Calculated properties

When a (100) surface slab of ordered PtGe0.5Si0.5 (~8 Å slab cut parallel to {110} of the tetragonal parent structure, with Ti occupying the outermost Ge sites) is calculated with DFT (r2SCAN), the electron work function is 4.61 eV.
When the TaP2(100) surface in C2/m (15.4 Å thick layer) is calculated with DFT (LDA), the electron work function is 3.79 eV.